When Zn replacing Cu in intermetallic Sr3Cu2Ga7 (C2/m, no. 12) (sublattice concentration 1/6) is calculated with r2SCAN, the electronic DOS in a window of about ±0.4 eV centered on the Fermi energy is 0.347 states/eV per atom.

We ran HSE06 on a neutral O interstitial in NaCaLuH6 (sodium calcium lutetium hydride) (P-6, no. 174) (vs. pure elements, 54 atoms/cell) (remark: doubtful: it includes the strain energy of another functional's geometry) and found that its ΔE_f is -3.6 eV.